Simulation summary

We ran r2SCAN+rVV10 on C10H12IN3O in P-1, triclinic and found that its magnitude of e²qQ/h at the I site is 70.1 MHz and its highest NQR transition frequency for I is 20.3 MHz.

We ran DFT (r2SCAN) on Ba2NiPt4Ge3 in P-4m2, tetragonal and found that its magnitude of e²qQ/h at the Ni site is 4.55 MHz and its highest NQR transition frequency for Ni is 2.31 MHz.

We ran r2SCAN+rVV10 on Li3CuI4 in I-42m, tetragonal and found that its magnitude of e²qQ/h at the I site is 217 MHz and its highest NQR transition frequency for I is 65.2 MHz.

We ran r2SCAN+U on Ce2AlVO6 in P2_1/c, monoclinic and found that its magnitude of e²qQ/h at the V site is 10.5 MHz and its highest NQR transition frequency for V is 2.26 MHz.